Within ωB97M-V//ωB97X-D3(BJ), gaseous AsMe2(SMe) (name: (methanethiolato)dimethylarsine) (remark: not checked against measurements; the ion is at best metastable) is found to have an adiabatic electron affinity Eea of -0.21 eV and an anion VDE of 1.05 eV.